layer of adsorbed (CH3)3CN on Si-terminated hexagonal MoSi2(10-11), surface cell area 1.07 nm² / r²SCAN+rVV10//rev-vdW-DF2 (remark: not checked against measurements) / average formation energy ΔE_form per adsorbed species at 0.9 adsorbates/nm², with gaseous CH4, NH3 and H2 as references: 2.06 eV / average formation energy ΔE_form per adsorbed species at 1.9 adsorbates/nm², with gaseous CH4, NH3 and H2 as references: 2.08 eV / average formation energy ΔE_form per adsorbed species at 2.8 adsorbates/nm², with gaseous CH4, NH3 and H2 as references: 2.22 eV / average formation energy ΔE_form per adsorbed species at 3.7 adsorbates/nm², with gaseous CH4, NH3 and H2 as references: 2.42 eV